Simulation summary

When the oxygen interstitial (O_{i}) in gallium phosphide is calculated with DD-RSH-CAM, the minimum O–P interatomic distance in charge state 0 is 1.57 angstrom and the minimum O–Ga interatomic distance in charge state -2 is 2.03 angstrom.